Simulation summary

r2SCAN gives ordered CuIn0.5Al0.5Se2 (I-42m) a root mean square atomic displacement (Se, ∥ c, 298 K) of 0.097 Å and a u_rms of Se perpendicular to c at 298 K of 0.102 Å. HSE06+SOC gives negative charge carriers (e⁻) in Al2Sr3Si2 (Immm) a highest power factor normalised by the relaxation time at room temperature of 0.030 ×10¹⁰ W/(m K² s), a highest power factor normalised by the relaxation time at 600 K of 0.22 ×10¹⁰ W/(m K² s) and a highest power factor normalised by the relaxation time at 900 K of 0.56 ×10¹⁰ W/(m K² s). r2SCAN gives Ga2Mg2BaN4 (Cm) (at 300 K) a lattice thermal conductivity (κl) along [100] of 7.6 W/m·K, a lattice thermal conductivity along [010] of 11 W/m·K and a κ_lat (c axis) of 6.7 W/m·K. r²SCAN+U gives MnCa2SbO6 (P2_1/m) (at 600 K) an intragrain lattice thermal conductivity along a for a grain size of 100 nm of 2.1 W/m·K, a κL along b in a single 100 nm grain of 2.8 W/m·K and a single-grain lattice thermal conductivity κl (c axis, 100 nm grain) of 2.1 W/m·K. r2SCAN predicts that WZrCu6S8 (F-43m) has a mean polar LO phonon energy of 36 meV. r²SCAN+rVV10 and r²SCAN predicts that diindium pentatelluride(I) (remark: signs depend on the cell's orientation) has a piezoelectric stress constant (e31) of -0.04 C m⁻², a piezoelectric stress constant (e32) of -0.02 C m⁻², a piezoelectric stress constant (e33) of 0.03 C m⁻² and a piezoelectric stress constant (e35) of -0.08 C m⁻². HSE06+SOC predicts that AlGaZnTe4 (I-4) has a S (undoped, τ ∝ 1/DOS, 900 K) of -553 uV/K. HSE06 predicts that ZnKB3O6 (P-1) has a high-frequency dielectric constant of 2.40, an index of refraction of 1.55, a birefringence δ of 0.122, a normal-incidence reflectance below the band gap of 0.046 and an αel of 10.3 Å³ per formula unit.